Task: estimate the rigid-ion Morse (force field) result for MgO (space group F-43m, no. 216).
Answer: energy relative to the rocksalt structure 158.8 meV/atom